WMoS2Te2 [Pmm2], Fe substituting for Mo (10-fold site), 1 in 4 | r²SCAN+rVV10 | a-axis length 3.337 Å | unit-cell edge length b 13.42 Å | unit-cell parameter c 5.848 Å | mean distance between the dopant and its 2 nearest neighbours 2.207 Å | relative change in mean atomic volume -0.651 %
Be3 Cd1 Te6 Zn2 [P3m1] | r2SCAN | a-axis length 8.379 Å | unit-cell parameter c 21.00 Å
Cd3 S4 Se4 Zn5 [P3m1], Sb-for-Se substitution (Sb_{Se}) (site 1 of 4), 1 in every 12 substituted | r2SCAN | a-axis length 4.019 Å | unit-cell parameter c 26.84 Å | mean distance between the dopant and its 4 nearest neighbours 2.569 Å | relative change in mean atomic volume 0.986 %
Cd3 S1 Te2 [Imm2], Br-for-S substitution (Br_{S}), 1 in every 5 substituted | r2SCAN | a-axis length 4.555 Å | unit-cell edge length b 13.56 Å | unit-cell parameter c 6.334 Å | mean distance between the dopant and its 4 nearest neighbours 2.936 Å | relative change in mean atomic volume 3.107 %
Ba1 Co1 O8 S2 [C2/m] | r2SCAN | a-axis length 8.201 Å | unit-cell edge length b 5.233 Å | unit-cell parameter c 7.747 Å | theoretical density 3.893 g/cc | nearest-neighbor distance averaged over all atoms 1.623 Å | conventional unit-cell parameter β 94.75 deg
Al1 Pt5 Si1 [P4/mmm], Zn-for-Al substitution (Zn_{Al}), 1 in every 4 substituted | r2SCAN | a-axis length 3.902 Å | unit-cell parameter c 6.936 Å | mean distance between the dopant and its 12 nearest neighbours 2.789 Å | relative change in mean atomic volume 0.174 %
Co2 Ta1 [Fd-3m], Pd-for-Ta substitution (Pd_{Ta}), 1 in every 8 substituted | PBEsol | a-axis length 6.629 Å | mean distance between the dopant and its 16 nearest neighbours 2.768 Å | relative change in mean atomic volume -0.673 %
ordered BeSe0.25Te0.75 [P-4m2], P-for-Te substitution (P_{Te}) (site 1 of 2), 1 in every 24 substituted | r2SCAN | a-axis length 3.900 Å | unit-cell parameter c 11.02 Å | mean distance between the dopant and its 4 nearest neighbours 2.143 Å | relative change in mean atomic volume -1.292 %